With HSE06, we obtain for a neutral W vacancy defect (14-fold site) in tetragonal W₃V₄ (#139) (in the vanadium-rich limit, using a cell of 35 atoms) (remark: doubtful: it includes the strain energy of another functional's geometry) an E_f of 3.9 eV.
With r2SCAN+SOC, we obtain for a neutral Si antisite on the Al site (3-fold site) in rhombohedral Al₂Hf₂Si₂C₅ (#160) (44-atom supercell, elemental reference states) an E_f of 1.7 eV.
Calculations on a neutral Ga vacancy defect (site 5 of 5) in rhombohedral Al₂Ga₅P₇ (#160) (42-atom supercell, elemental reference states) with r2SCAN+D3(BJ)-ATM (remark: doubtful: it includes the strain energy of another functional's geometry) yield an E_f of 5.0 eV.
With PBEsol, we obtain for a neutral Al antisite on the Mn site in cubic AlFe₂Mn (#216) (32-atom supercell, elemental reference states) (remark: doubtful) an E_f of -0.1 eV.